Simulation summary

Formula  Space group  Case  Theory  Calculated band gap E$_{g}$ [eV]
Ta$_{2}$Nb$_{2}$CN  P3m1  -1% biaxial strain in the (11-20) plane  HSE12s+SOC  0.00
Mg$_{2}$Al$_{2}$S$_{3}$Te$_{2}$  P$\bar{3}$m1  -0.8% biaxial strain in the (0001) plane  HSE06+D3  2.96
In3Ga5As8  R3m  on the lattice of In3Ga5P8  MS1  0.55
CaPdAs  P$\bar{6}$m2  -  PBEsol+SOC  0.00